Simulation summary

| Compound | Functional | Remark | Result |
|---|---|---|---|
| film of LaLuO3 (100) (Pnma) on BaSnO3 (110) (Pm-3m) | r2SCAN+rVV10 with HSE06 band edges | - | valence band offset of LaLuO3 with respect to BaSnO3 0.316 eV; conduction band offset of LaLuO3 with respect to BaSnO3 4.29 eV |
| film of YN (100) (Fm-3m) on TiO2 (100) (P42/mnm) | r2SCAN+rVV10 with HSE06 band edges | - | valence band offset of YN with respect to TiO2 2.87 eV; conduction band offset of YN with respect to TiO2 0.557 eV |
| Fm-3m CaF2(110) on C2/m AlNbO4(20-1) | r2SCAN+rVV10 with HSE06 band edges | - | valence band offset of CaF2 with respect to AlNbO4 -3.31 eV; conduction band offset of CaF2 with respect to AlNbO4 1.07 eV |
| film of MoS2 (0001) (P63/mmc) on Ar (111) (Fm-3m) | r2SCAN+rVV10 with HSE06 band edges | - | valence band offset of MoS2 with respect to Ar 5.24 eV; conduction band offset of MoS2 with respect to Ar -3.73 eV |
| film of La2Sn2O7 (100) (Fd-3m) on GaP (100) (F-43m) | r2SCAN+rVV10 with HSE06 band edges | - | valence band offset of La2Sn2O7 with respect to GaP -2.91 eV; conduction band offset of La2Sn2O7 with respect to GaP -0.685 eV |
| P63/mmc AgAlO2(10-10) on F-43m BeTe(110) | r2SCAN+rVV10 with HSE06 band edges | - | valence band offset of AgAlO2 with respect to BeTe -2.36 eV; conduction band offset of AgAlO2 with respect to BeTe -1.87 eV |
| film of CsAu (110) (Pm-3m) on GeSb2Te4 (0001) (R-3m) | r2SCAN+rVV10 with HSE06 band edges | - | valence band offset of CsAu with respect to GeSb2Te4 0.124 eV; conduction band offset of CsAu with respect to GeSb2Te4 0.967 eV |
| film of TlBiS2 (10-14) (R-3m) on InP (110) (F-43m), lattice match 3 | r2SCAN+rVV10 with HSE06 band edges | - | valence band offset of TlBiS2 with respect to InP 0.329 eV; conduction band offset of TlBiS2 with respect to InP -0.656 eV |
| F-43m InSb(100) on Pm-3m BaSnO3(100) | r2SCAN+rVV10 with HSE06 band edges | - | valence band offset of InSb with respect to BaSnO3 2.83 eV; conduction band offset of InSb with respect to BaSnO3 0.332 eV |
| film of Ca4Sb2O (001) (I4/mmm) on AgAlTe2 (101) (I-42d) | r2SCAN+rVV10 with HSE06 band edges | - | valence band offset of Ca4Sb2O with respect to AgAlTe2 0.792 eV; conduction band offset of Ca4Sb2O with respect to AgAlTe2 0.194 eV |
| film of Ca5P3O12F (10-11) (P63/m) on TiO2 (101) (P42/mnm) | r2SCAN+rVV10 with HSE06 band edges | - | valence band offset of Ca5P3O12F with respect to TiO2 -1.16 eV; conduction band offset of Ca5P3O12F with respect to TiO2 3.01 eV |
| film of K2Se (110) (Fm-3m) on CuInS2 (110) (I-42d) | r2SCAN+rVV10 with HSE06 band edges | - | valence band offset of K2Se with respect to CuInS2 -1.04 eV; conduction band offset of K2Se with respect to CuInS2 0.735 eV |
| P42/nmc ZrO2(001) on F-43m ZnSe(100) | r2SCAN+rVV10 with HSE06 band edges | - | valence band offset of ZrO2 with respect to ZnSe -3.86 eV; conduction band offset of ZrO2 with respect to ZnSe -0.507 eV |
| film of ScAlN2 (010) (Pmc21) [wurtzite (10-10)] on BP (100) (F-43m) | r2SCAN+rVV10 with HSE06 band edges | - | valence band offset of ScAlN2 with respect to BP -2.90 eV; conduction band offset of ScAlN2 with respect to BP -0.641 eV |
| F-43m HoNiSb(100) on Fd-3m Si(100), fit 2 | r2SCAN+rVV10 with HSE06 band edges | 4f levels left out | valence band offset of HoNiSb with respect to Si 0.356 eV; conduction band offset of HoNiSb with respect to Si -0.345 eV |
| film of AlInP2 (100) (P-4m2) [zincblende (110)] on NaCl (100) (Fm-3m), lattice match 2 | r2SCAN+rVV10 with HSE06 band edges | - | valence band offset of AlInP2 with respect to NaCl 3.01 eV; conduction band offset of AlInP2 with respect to NaCl -1.49 eV |
| film of BaZnOS (010) (Cmcm) on BaSnO3 (100) (Pm-3m), lattice match 3 | r2SCAN+rVV10 with HSE06 band edges | - | valence band offset of BaZnOS with respect to BaSnO3 0.876 eV; conduction band offset of BaZnOS with respect to BaSnO3 1.67 eV |
| film of CuRhO2 (10-14) (R-3m) on AgAlTe2 (101) (I-42d) | r2SCAN+rVV10 with HSE06 band edges | - | valence band offset of CuRhO2 with respect to AgAlTe2 -0.788 eV; conduction band offset of CuRhO2 with respect to AgAlTe2 -0.459 eV |
| film of BN (110) (F-43m) on ZrO2 (111) (Fm-3m), lattice match 2 | r2SCAN+rVV10 with HSE06 band edges | - | valence band offset of BN with respect to ZrO2 0.893 eV; conduction band offset of BN with respect to ZrO2 1.69 eV |
| film of AlSb (110) (F-43m) on BaCeO3 (001) (Pnma) | r2SCAN+rVV10 with HSE06 band edges | - | valence band offset of AlSb with respect to BaCeO3 2.92 eV; conduction band offset of AlSb with respect to BaCeO3 0.572 eV |
| Fm-3m LiH(100) on P4/nmm CaHCl(001) | r2SCAN+rVV10 with HSE06 band edges | - | valence band offset of LiH with respect to CaHCl 2.00 eV; conduction band offset of LiH with respect to CaHCl 1.04 eV |
| film of BaO2 (001) (I4/mmm) on BeS (110) (F-43m) | r2SCAN+rVV10 with HSE06 band edges | - | valence band offset of BaO2 with respect to BeS 1.63 eV; conduction band offset of BaO2 with respect to BeS 1.41 eV |
| film of SiGe (110) (F-43m) on CeO2 (110) (Fm-3m) | r2SCAN+rVV10 with HSE06 band edges | - | valence band offset of SiGe with respect to CeO2 2.70 eV; conduction band offset of SiGe with respect to CeO2 0.230 eV |
| film of ZnTe (100) (F-43m) on SrAgP (10-10) (P63/mmc) | r2SCAN+rVV10 with HSE06 band edges | - | valence band offset of ZnTe with respect to SrAgP -0.972 eV; conduction band offset of ZnTe with respect to SrAgP 0.119 eV |